We ran r2SCAN with HSE06 band edges on N on O's site in Ba2TiSi2O8 (P4bm) (site 2b at 0.5 0 0.37) and found that its transition level above valence band (+1/0) is 1.11 eV, its transition level below conduction band (+1/0) is 4.74 eV, its transition level above valence band (0/-1) is 2.15 eV and its transition level below conduction band (0/-1) is 3.70 eV.
We ran r2SCAN with HSE06 band edges on Cr on Bi's site in Sr4Bi2O9 (P21/c) (site 4e at 0.33 0.51 0.84) (remark: further charges may be stable) and found that its transition level above valence band (+1/0) is 1.49 eV and its transition level below conduction band (+1/0) is 0.87 eV.
We ran DFT-HSE06 on Al on Zn's site in CuZn2GaS4 (I-42m) and found that its transition level above valence band (+1/0) is 2.60 eV and its transition level below conduction band (+1/0) is 0.03 eV.
When Li_Zn in ZnCd2O3 (Imm2) is calculated with DFT-HSE06, the transition level above valence band (+1/-1) is 0.37 eV and the transition level below conduction band (+1/-1) is 0.89 eV.